{"formula": "Hf2LaKO6", "sg": "I-42m", "case": "under uniaxial strain of +1.5% in the [001] direction", "xc": "HSE06@PBE", "theoretical band-gap energy [eV]": 6.1}
{"formula": "Ga2BiScO6", "sg": "R3", "xc": "PBE", "density ρ [g/cm3]": 6.861, "average nearest-neighbor distance [Å]": 2.022, "unit-cell edge length a [Å]": 5.418, "unit-cell parameter c [Å]": 13.98, "Sc-site bond length averaged over the 6 nearest neighbours [Å]": 2.158}